DFT results

We ran PBEsol ΔSCF on r²SCAN+rVV10 geometries on a surface Ta atom (bonded to 5 N, and to O of the adsorbate; 0.4 Å below the adsorbate-free surface's top heavy atom) beside reacted SiMe3(OMe) (split into C3H9Si (on N) and CH3O (on Ta)) on clean, distorted cubic TaN(100) surface (surface coverage 0.65 nm⁻²) (remark: its lab check passed, but had no case like this; the thin slab distorts; the surface is metastable, as it has a lower form; the slab is probably too thin, so it may be 0.4 eV off; other products may be lower) and found that its core-level Ta 4f7/2 binding-energy shift (relative to the substrate's own line) is 0.11 eV.

When the reaction Cu(CF3C(O)CC(CF3)O)(cod)* → Cu(cod)* + CF3C(O)CC(CF3)O* on Al/Cu-terminated η2-CuAl(001) (axes b < c < a) (cod: 1,5-cyclooctadiene) is calculated with rev-vdW-DF2 (remark: this method puts whole depositions too far uphill), the reaction energy (each species adsorbed separately) is -0.89 eV.

When a surface Si atom (bonded to O and 2 Ge, and to C of the adsorbate; 1.3 Å below the adsorbate-free surface's top heavy atom) beside reacted C2H4 (inserted into a surface Ge-Si bond) on Si₀.₅Ge₀.₅(100) with Si–OH and Ge–H on every dimer, alternating sides along the dimer row (surface coverage 0.82 nm⁻²) is calculated with r²SCAN on r²SCAN+rVV10 geometries (remark: one random arrangement of the alloy; other products may be lower), the Bader charge of Si (ground state) is 1.80 e and the Bader charge of Si (with the core hole, counting its charge) is 0.95 e.

We ran ωB97M-V/C-PCM//B3LYP-D4 on the aqueous oxidation of the Si-H bond of Si-H on the dimer of a nine-atom cage cut from Si(100) and capped with H (a cluster model of silicon) by H2O2 with HF (3 extra explicit H2O, preassociated etchant at 1 mol/L, concerted oxidation) (remark: this method missed its lab check) and found that its Gibbs energy barrier at 25 °C (largest rise from the reactants or any minimum reached first) is 145.4 kJ/mol and its log10 of the Eyring rate per bond in s⁻¹ (25 °C, 1 mol/L of preassociated etchant) is -12.7.

When Cr on Ti's site in rutile TiO2 (P42/mnm) (charge +1, spin 1/2, about C1 symmetry, nucleus: O with 1 Cr at 1.62 Å and 2 Ti at 2.22 Å, 1.62 Å from the atom with the most spin) is calculated with DD-PBE0 on HSE06 geometries, the isotropic ¹⁷O hyperfine coupling a is 7.74 MHz, the axial ¹⁷O hyperfine coupling b (A∥ = a + 2b) is 4.99 MHz, the quadrupole coupling eQVzz/h of ¹⁷O is -1.14 MHz and the net spin on the atom (in its Voronoi cell) is -0.099 electrons.

When potassium diffusion by exchange with a vacancy in hexagonal HfB₂ (P6/mmm) (occupying the Hf lattice site, associated with a missing Hf atom) is calculated with optB86b-vdW on r²SCAN geometries (remark: not checked against measurements; may not be converged with the cell's size), the solute-vacancy binding energy (positive if they attract) is -0.51 eV.

When a silicon adatom on tantalum (100) is calculated with DFT (PBEsol) (remark: the same calculation in r2SCAN+rVV10 missed its lab check on barriers), the hopping diffusion barrier in the easiest direction is 2.349 eV and the barrier for exchange with a surface atom is 2.416 eV.

We ran HSE06 ΔSCF on r²SCAN geometries on the point defect Re(Si) in 4H-SiC (4H polytype, charge -1, on the Si site with 4 C at 1.89 to 1.90 Å, atom: C with 3 Si at 1.83 Å and 1 Re at 2.03 Å, 2.0 Å from the defect) (remark: such values missed their lab check) and found that its core-level C 1s binding-energy shift (relative to the same site in the perfect crystal) is -0.99 eV and its core-level C 1s binding-energy shift (relative to the mean over C's sites in the perfect crystal) is -1.02 eV.

We ran DFT (PBEsol) on the band of the symmetric Al-O stretch of OH bonded to two Al and Ru (mixed with the Al-O stretch of O bonded to two Al and Ru; one mode per cell) at the reacting site after the step O-H* + RuCp2 → O-Ru(C5H5)* + CpH on α-Al₂O₃(0001) (hydroxylated, bridging OH: 15.3 nm⁻²) (in-plane cell area of 1.4 nm²) (remark: the product may have lower forms) and found that its mean length of the stretching bonds is 1.866 Å.

When the band of the O-H stretch of OH bonded to Hf (the lower in wavenumber of 2 such; one mode per cell) at the reacting site after the step O-HfCl2(OH)* + H2O → O-HfCl(OH)2* + HCl (earlier: HfCl4 binds at O-H and loses Cl as HCl, then H2O replaces the grafted group's Cl with OH, releasing HCl) on hydroxylated α-cristobalite SiO₂(101) (single silanols, 4.9 OH/nm²) (in-plane cell area of 1.6 nm²) is calculated with r²SCAN+rVV10 (remark: the product may have lower forms), the mean length of the stretching bonds is 0.962 Å and the Cartesian force constant between the bond's two atoms (along the bond) is 49.7 eV/Å².

When the O atom (of those within 4 Å) whose 1s level changes most at an O vacancy holding one H (charge -1; with two electrons trapped on metals) in amorphous In-Zn-O with In:Zn = 2:1 is calculated with HSE06 on r²SCAN geometries (remark: such values missed their lab check; a learned potential made the glass; most sites may ionize in a larger cell; some sites aren't minima in HSE06; some sites include a lasting rearrangement of the glass; most sites are probably less stable than at charge +1), the size of the quadrupole coupling C_Q of ¹⁷O (mean over 22 sites) is 3.46 MHz, the size of the quadrupole coupling C_Q of ¹⁷O (lowest of 22 sites) is 1.26 MHz, the size of the quadrupole coupling C_Q of ¹⁷O (highest of 22 sites) is 5.59 MHz, the scatter (1σ) of the size of the quadrupole coupling C_Q of ¹⁷O (over 22 sites) is 1.34 MHz, the size of the quadrupole coupling C_Q of ¹⁷O (mean over the 4 sites where it's bonded to 2 In and 1 Zn) is 4.45 MHz and the size of the quadrupole coupling C_Q of ¹⁷O (mean over the 6 sites where it's bonded to 3 In) is 4.58 MHz.

We ran RPBE on r²SCAN geometries on gold interstitial migration in tetragonal TiTaN₂ (I4₁/amd) (ordered alloy) (remark: not checked against measurements) and found that its migration barrier (along [100]) is 2.05 eV, its migration barrier (in all three dimensions) is 2.18 eV, its solution energy at the highest saddle (against bulk Au) is 11.92 eV, its energy of the true interstitial above the lowest form, where it takes a host atom's site is 1.33 eV and its migration barrier as a true interstitial, never resting on a host atom's site is 0.81 eV.